First-principles data

Crystal  Symmetry  System  Method  Remark  Result
gaseous RhCp(C2H4)  -  name: (cyclopentadienyl)(ethylene)rhodium  binary-encounter-Bethe (BEB) theory on G0W0 levels//ωB97X-D3(BJ)  not checked against measurements  8 eV total electron ionisation (EI) cross-section 0.284 Å²; 10 eV total electron ionisation (EI) cross-section 1.48 Å²; 12 eV total electron ionisation (EI) cross-section 3.25 Å²; 15 eV total electron ionisation (EI) cross-section 6.34 Å²; 20 eV total electron ionisation (EI) cross-section 11.8 Å²; 30 eV total electron ionisation (EI) cross-section 19.3 Å²
InF3(01-12)  -  reaction In(SCH3)* + 2 F* → In vacancy + InF2(SCH3)(g) at a top In atom (originally bonded to 6 F), 1.17 nm² cell  HSE06-D3(BJ)//r²SCAN+rVV10  not checked against measurements  energy required for desorption of the etch product 4.75 eV
As$_{2}$Se$_{3}$  #12  interstitial tantalum (Ta$_\text{i}$)  DFT-HSE06  the guest may have taken a host atom's site  nearest-neighbour distance d$_{NN}$ of Ta (neighbour: Se), charge +5 2.50 Å
amorphous gallium-zinc oxide (1:2 Ga:Zn)  -  Ga atom (neighbours O at 1.75, 1.78 and 1.80 Å; nearest metal Zn at 3.12 Å; 2.46 Å from the defect) at an O vacancy (charge +2; the missing O was bonded to 1 Ga and 2 Zn; nearest metals Zn at 2.1 Å, Zn at 2.1 Å, Ga at 2.5 Å, Zn at 2.9 Å and Zn at 3.3 Å)  HSE06 ΔSCF on r²SCAN geometries  not checked against measurements; a learned potential made the glass; includes a lasting rearrangement of the glass; without the cell's charged background, about 0.2 eV higher per unit of positive charge  Ga 2p core-level shift (CLS) from the mean Ga binding energy in the pristine film 1.07 eV
otherwise H-covered AlN(0001)  -  reaction C2H5* + H* → C2H6(g) (recombinative desorption) at two neighbouring top atoms (Al-C2H5 and Al-H), H on three top atoms in four, 1.00 nm² cell  ωB97M-V//r²SCAN+rVV10  r2SCAN+rVV10 missed its lab check on barriers; the saddle covers only part of the step  forward activation energy 3.15 eV; overall barrier height, largest energy difference between any state and a later, higher one, counting desorption 3.16 eV
missing Si atom close to the HfO$_{2}$/Si(001) heterointerface  -  0.3 Å into the Si from interface 2, the lower (001) face of Si against HfO2, at a site bonded to 2 O + 2 Si  DFT-HSE06  one site in one model; includes a wider rearrangement of the stack; this method missed its lab check  Fermi energy relative to the Si VBM at which charge states +2 and 0 are equally stable 0.17 eV; trap depth below the Si conduction band, +2/0 transition 0.95 eV; +2/0 CTL referenced to the VBM of amorphous HfO$_{2}$ 3.04 eV; trap level (+2/0) below E$_{C}$ of a-HfO$_{2}$ 2.52 eV
Ir  Fm-3m  randomly placed Ar atoms on Ir sites, 2.9 per 100 lattice sites  DFT-PBEsol  -  typical Ar–Ar NN distance 4.49 Å; typical interatomic distance from argon to the closest iridium atom 2.74 Å; typical Ir–Ir NN distance 2.67 Å
added nitrogen atom in amorphous TaC  -  averaged over cells, excluding ZPE  DFT-r2SCAN  not checked against measurements; the glass itself settled at a site, which makes this unsure; a cell of the glass isn't fully settled; the settled glass's own saddles weren't calculated, which makes the barrier unsure; a most stable site has a host atom moved to another place, and a lower one may have been missed; the chain of hops may not join up in DFT; a site's energy may be too low, if the glass itself settled; an unconverged hop may be higher; for H in metallic glasses such barriers are mostly above the measured ones; a learned potential made the glass  activation energy for diffusion Q$_{d}$ 3.82 eV
unsupported 6-cation-layer (111) slab cleaved from ferroelectric o-Hf$_{0.5}$Zr$_{0.5}$O$_{2}$ (Pca21)  -  polar axis c, Hf and Zr in alternate planes, with 1 × (OH⁻ added on the positive face and H⁺ added on the negative face), doped with 2 Y for Hf and 1 O vacancy per 45 Å² cell, dopants in the outermost cation layer at the polarization's positive face  PBEsol on r²SCAN+rVV10 geometries  not checked against measurements; includes a lasting rearrangement of the host  dopant formation energy with bixbyite Y$_{2}$O$_{3}$ as source and monoclinic HfO$_{2}$ as sink -0.809 eV per Y
α-cristobalite SiO$_{2}$(101) terminated by 4.9 non-geminal single silanol groups per nm²  -  reaction O-W(NtBu)2(NMe2)* + OH → O-W(NtBu)2(OH)* + NMe2 (ligand's substitution by a radical; following O-H* + W(NtBu)2(NMe2)2 → O-W(NtBu)2(NMe2)* + HNMe2; the grafted W is bonded to one O of the surface), in-plane supercell area 1.63 nm²  RPBE//r²SCAN+rVV10  not checked against measurements; depends on whether the radical takes a hydrogen bond; the surface has already gained unpaired spins  activation energy from the adsorbed state 0.06 eV; overall barrier height, largest energy difference between any state and a later, higher one, counting desorption 0.15 eV
monoclinic ZrO2  P21/c  Ti on Zr's site next to a vacancy of O, charge 0, spin 1, on the O site with 3 Zr at a mean 2.09 Å, about C1 symmetry, nucleus: Zr with 6 O at 2.03 to 2.26 Å, 3.39 Å from the atom with the most spin  DD-PBE0 on HSE06 geometries  -  atomic spin population (Voronoi partitioning) 0.196 electrons
GaN(0001) carrying 3 Cl per 4 outermost Ga  -  recoil ejection of Cl from the surface, Cl atom 0.24 Å below the topmost atom, with 2 Cl-Ga bonds to the surface, 4.682 eV recoil along the outward surface normal, 1.05 nm² cell, 0 K, single trajectory  r²SCAN molecular dynamics  the fragment may still share charge with the slab where its flight was stopped  peak pull-back force F$_{max}$(Cl) 2.17 eV/Å; displacement of Cl along the outward surface normal at the maximum restoring force 0.60 Å; outgoing angle θ$_{out}$ measured from the normal as the Cl gets clear of the surface 9 deg; tangential kinetic energy of the chlorine atom as it breaks free of the surface 0.02 eV; kinetic energy in the slab upon escape of the chlorine atom 0.29 eV; maximum substrate atom displacement at the moment of Cl escape 0.32 Å
clean Si(100)-p(2×2) surface with asymmetric dimers  -  C atom (in C8H21N2Si; bonded to N and 3 C; C-N 1.48 Å, C-C 1.53 Å) of reacted SiH2(NHtBu)2 (split into C8H21N2Si (on Si) and H (on Si)), coverage 0.42 × 10¹⁴ cm⁻²  r²SCAN+rVV10  other products may be lower  vertical position with respect to the top non-H surface atom prior to adsorption 3.3 Å
amorphous In-Ga-Zn oxide (In:Ga:Zn = 2:1:3)  -  O atom (bonded to 4 In; 3.06 Å from the defect) at an O vacancy holding one H (charge -1; as H on metal; the missing O was bonded to 2 In and 2 Zn; nearest metals Zn at 1.7 Å, In at 1.8 Å, Zn at 2.0 Å, In at 2.4 Å and In at 3.5 Å)  DFT-r2SCAN  such values missed their lab check; a learned potential made the glass; it may ionize in a larger cell; metals trap two of the electrons, and in HSE06 such forms are almost never as stable as charge +1  ¹⁷O quadrupolar coupling constant C_Q 1.57 MHz; EFG asymmetry parameter η 0.69
P in place of Hf at the 180° domain wall on (010) in polar orthorhombic (Pca21) Hf0.5Zr0.5O2  -  with the tetragonal pattern reversed and the polar layers in register, which is locally Pbca, cations ordered in planes that alternate along c, charge +1, defect at (0, 0, 0) of the non-polar parent's cell, one defect per 53 Å² of wall  r²SCAN+rVV10  not checked against measurements; the defect partly reverses its neighbours; uncorrected for its images' field, which can attract the wall  binding energy between defect and domain wall, E$_{b}$ > 0 for attraction -0.040 eV; absolute energy difference between the two domains 0.000 eV
OH-terminated amorphous InGaZnO$_{4}$ (6.9 OH nm⁻²)  -  O atom (in C2H6GaO; bonded to H and Ga, and to Ga of the surface; donating an H bond to O) of the adsorbed product of the step O-GaEt2* + H2O → O-GaEt(OH)* + C2H6 (earlier: GaEt3 binds at O-H and loses Et as C2H6), coverage 0.86 × 10¹⁴ cm⁻²  HSE06 ΔSCF on r²SCAN+rVV10 geometries  its lab check passed, but had no case like this; one small patch, and a learned potential made the glass; the surface is metastable, as it has a lower form; the product may have lower forms  O 1s core ionization energy (relative to the vacuum level of the surface with no adsorbate, calibrated using one experimental peak) 536.30 eV; O 1s core-level shift with respect to the substrate line 1.77 eV
the gas-phase abstraction Rh(Me-amd)(CO)2 + CH3 → Rh(CH3NC(CH2)NCH3)(CO)2 + CH4  -  Me-amd: N,N'-dimethylacetamidinate  transition-state theory with Eckart tunneling on r²SCAN-D4//ωB97X-D3(BJ)  not checked against measurements  base-10 logarithm of the limiting high-pressure rate constant k$_{∞}$ in cm³ molecule⁻¹ s⁻¹ at 100 °C -16.5; base-10 logarithm of the limiting high-pressure rate constant k$_{∞}$ in cm³ molecule⁻¹ s⁻¹ at 200 °C -16.0; base-10 logarithm of the limiting high-pressure rate constant k$_{∞}$ in cm³ molecule⁻¹ s⁻¹ at 300 °C -15.6; base-10 logarithm of the limiting high-pressure rate constant k$_{∞}$ in cm³ molecule⁻¹ s⁻¹ at 400 °C -15.3
magnesium zinc selenide (MgZn$_{7}$Se$_{8}$)  #216  molybdenum atom occupying a zinc lattice site (Mo$_\text{Zn}$), ordered alloy, Wyckoff position 4b, coordinated by 4 Se at an average distance of 2.47 Å  DFT-HSE06  -  PL band width W(300 K) for hole capture by the 0 state 0.31 eV
bare NiAl(110)  -  ordered monolayer of the thiol C7H8S (R-SH → RS* + ½ H2, R = benzyl), 3.46 molecules per nm², 2 per cell  rev-vdW-DF2  -  average number of bonds to the surface 2 per molecule; mean molecule–substrate sulfur–nickel bond distance 2.27 Å; mean molecule–substrate sulfur–aluminum bond distance 2.35 Å
amorphous indium-gallium oxide (3:1 In:Ga)  -  O atom (bonded to 3 In and 1 Ga; 3.46 Å from the defect) at interstitial H (charge -1; as a hydroxyl; nearest metals In at 2.5 Å, In at 2.6 Å, In at 2.8 Å, In at 3.0 Å and In at 3.3 Å)  HSE06 on r²SCAN geometries  such values missed their lab check; a learned potential made the glass; it may ionize in a larger cell; metals trap two of the electrons, and in HSE06 such forms are almost never as stable as charge +1  ¹⁷O quadrupolar coupling constant C_Q 1.86 MHz
monoclinic P21/c phase of Hf$_{0.5}$Zr$_{0.5}$O$_{2}$ with 3.12% uncompensated vacancies on the O sublattice  -  film constrained in plane to the (001) net of the polar phase, biaxially strained by -2%, own lowest-energy orientation, alloy modeled by one Hf$_{16}$Zr$_{16}$O$_{62}$ SQS  r²SCAN+rVV10  not checked against measurements  total energy relative to the ferroelectric orthorhombic (Pca2_1) film -23.2 meV per formula unit
isolated Mg adatom on H-terminated Ge(100)-(2×1) (one H per dimer atom)  -  -  transition-state theory on rev-vdW-DF2 with r²SCAN+rVV10's prefactor  the same calculation in r2SCAN+rVV10 missed its lab check on barriers  hopping rate per path in the easiest direction at 25 °C 2.4e+10 s⁻¹; hopping rate per path in the easiest direction at 100 °C 6.8e+10 s⁻¹
tantalum substituted on the hafnium site at the 180° domain wall on (100) in ferroelectric Pca2_1 HfO$_{2}$  -  tetragonal order reversed, polar layers in registry, q = +1 e, defect site (0, 0, 0) referred to the non-polar parent cell, 1 defect / 51 Å² of wall, O-through-cation-plane wall motion  HSE06 on r²SCAN+rVV10 geometries  not checked against measurements; a well on the path isn't counted; uncorrected for its images' field, which can attract the wall  activation energy of the single wall step that crosses the defect, taken in the easier direction 0.154 eV; energy barrier for the domain wall to step through the defect in the harder direction 0.228 eV; overall migration barrier of the domain wall past the defect in the easier direction 0.176 eV; overall DW propagation barrier across the defect site (harder direction) 0.228 eV
4H-SiC  P63mc  C on Si's site next to Sc on Si's site, in its lowest form at each charge  DFT-HSE06  not checked against measurements  lowest principal value of the elastic dipole tensor for q = +1, E$_{F}$ = E$_{VBM}$ (positive = expansive) -7.1 eV; intermediate principal value of the elastic dipole tensor (positive = expansive) for charge state +1, Fermi level at the VBM -0.6 eV; largest principal value of the elastic dipole tensor in charge state +1 with the Fermi level at the VBM (positive for lattice expansion) 5.8 eV
MFM capacitor at V = 0 (film: Pca21 Hf$_{0.5}$Zr$_{0.5}$O$_{2}$ (111), both electrodes: Ru (0001))  -  6 cation planes thick, ordered alloy, hcp Ru strained to fit the film, abrupt single-domain model, polarization counted from cubic fluorite, with V in place of all the outermost cations and 1/2 O added for each outermost cation at its top interface, polarized away from the top interface  HSE06 band edges on the r²SCAN+rVV10 line-up  this method missed its lab check; sensitive to spin  n-type Schottky barrier with polarisation pointing away from the interface 2.47 eV; φ$_{Bn}$ at the interface where P points from the film into the electrode 2.50 eV; p-type Schottky barrier with polarisation pointing away from the interface 3.22 eV; hole Schottky barrier height with polarization pointing toward the interface 3.20 eV
clean (0001) surface of β-Si$_{3}$N$_{4}$  -  C atom (bonded to 3 H and C; C-C 1.52 Å) of intact adsorbed Ru(EtCp)2, coverage 0.67 × 10¹⁴ cm⁻²  r²SCAN on r²SCAN+rVV10 geometries  the surface is metastable, as it has a lower form; partly dissociated, with a bond stretched by over 18%  C Bader charge (ground state) 0.03 e; Bader charge of C with the core hole (hole charge included) -1.08 e; adsorbate Bader electron gain in the core-hole state (overstates charge transfer) 0.26
amorphous In-Ga-Zn oxide (In:Ga:Zn = 10:1:1)  -  O atom (of a hydroxyl; neighbours Zn at 2.05 Å (which has 5 O), In at 2.26 Å (6 O), In at 2.27 Å (6 O); H at 0.968 Å; 0.97 Å from the defect) at interstitial H (charge +1; as a hydroxyl; nearest metals Zn at 2.5 Å, In at 2.7 Å, In at 2.8 Å, In at 2.8 Å and In at 3.4 Å)  HSE06 on r²SCAN geometries  such values missed their lab check; a learned potential made the glass  ¹⁷O quadrupolar coupling constant C_Q -6.71 MHz; EFG asymmetry parameter η 0.24
4-atom Fe cluster on TiN(111) terminated by a complete NH layer at the positions of the next N layer  -  lowest-energy non-flat-lying structure  r²SCAN+rVV10  its magnetic state differs between methods; an idealized termination  smallest Fe-Fe separation within the cluster 2.39 Å; shortest interatomic distance to N in the surface 1.97 Å; Σq_Bader over the cluster atoms 1.93 e; net spin magnetisation of the cluster by Hirshfeld partitioning 12.2 Bohr magnetons; E$_{adh}$ (vs. isolated cluster at its as-adsorbed geometry, positive if bound) 4.95 eV
hexagonal InN (P63mc) in which Se substitutes for 2.78% of the N (dopant concentration 8.9×10²⁰ cm⁻³)  -  periodic charge-neutral doping, pristine r2SCAN lattice constants, SOC not included  LAK on r²SCAN geometries  not checked against measurements  valence-band shift ΔE$_{v}$ relative to the undoped crystal, aligned at the host cores -0.034 eV; retained spectral weight at the valence band maximum (VBM) 97 %; proportion of the VBM wavefunction residing on Se 1.2 %; change in CBM energy due to doping, with the host atom cores as reference -0.008 eV; fraction of spectral weight preserved at the conduction band edge 98 %; fraction of the conduction band edge state on selenium 0.8 %
oxygen interstitial close to the amorphous Al$_{2}$O$_{3}$/amorphous In$_{3}$GaZn$_{2}$O$_{8}$ interface  -  3.4 Å from interface 2 inside amorphous In$_{3}$GaZn$_{2}$O$_{8}$, coordinated by 1 In + 1 O + 1 Zn in the 0 charge state and by 1 In + 2 Zn in the -2 state  HISS  one site in one model; a metastable level in HSE06; the defect moves or rebonds away from this site; not converged with the cell's size; its depth differs with its charge; the same calculation in HSE06 missed its lab check  -1/-2 CTL referenced to the VBM of amorphous In$_{3}$GaZn$_{2}$O$_{8}$ 1.30 eV
polar orthorhombic (Pca21) ZrO2 with Sr on 3.12% of the cation sites and Nb on 6.25% of the cation sites  -  stress-free, one quasi-random Zr29Nb2SrO64 cell  r²SCAN+rVV10  -  cell volume normalized per cation site 34.04 Å3; avg. polar displacement of anions vs. ideal fluorite lattice sites 0.290 Å
anatase O$_{2}$Ti  #141  nitrogen atom occupying an oxygen lattice site (N$_\text{O}$), spin-polarized, total moment 2 μB at charge state +3 and 1 μB at charge state +2, not the lowest-energy structure but a metastable one at charge state +2  HISS  one charge is never the lowest (negative U); the host also self-traps holes; such values missed their lab check  vertical photoluminescence energy for hole capture at charge +2 1.07 eV; vertical photoionization energy for hole emission from charge state +3 4.21 eV